DFT results

Cd4RhSc (F-43m); PET-OMAD-S (machine-learned potential); modulus of rigidity (Hill average) 49.76 GPa; Hill Young's modulus E_H 129.5 GPa; single-crystal elastic constant C11 172.1 GPa; single-crystal elastic constant C12 76.34 GPa; single-crystal elastic constant C44 51.05 GPa; highest zone-center phonon frequency of the computed cell 295.5 cm⁻¹
MgCdTeS (Cm); OFR2; volume per atom 27.9 Å³ per atom